{"compound": "trigonal AlGaInP3", "space_group": "#156", "system": "Sn(In) center, 1 in 4", "method": "r2SCAN+D3(BJ)", "remark": "doubtful: it includes the strain energy of another functional's geometry", "substitution energy [eV]": 1.5}
{"compound": "trigonal Zn2HgCdS4", "space_group": "#156", "system": "Mn(Zn) center (site 2 of 2), 1 in 8", "method": "r2SCAN", "substitution energy [eV]": -0.4}
{"compound": "rhombohedral ordered GaP0.25As0.75", "space_group": "#160", "system": "Zn(Ga) center (site 1 of 4), under -0.5% of biaxial strain in the (0001) plane ({111} on the underlying cubic axes), 1 in 16", "method": "PBE", "lattice constant a [Å]": 4.001, "lattice constant c [Å]": 39.52, "mean distance from the doped site to its 4 nearest neighbours [Å]": 2.421, "change in volume per atom [%]": 0.194}
{"compound": "trigonal ordered GaTe0.25Se0.75", "space_group": "#156", "system": "neutral Ga(i) center, 32-atom cell, from the pure elements", "method": "PET-OMAD-S+D3(BJ) (machine-learned potential)", "remark": "doubtful: the cells may differ in a second way, such as a distortion that only some of them made, so their differences needn't come from the stated change", "formation energy [eV]": 1.3}